{"formula": "Si: silicon with 2 Si removed, in charge state −1, structure a40d67", "xc": "PBEsol", "energy from the start [eV]": -1.29}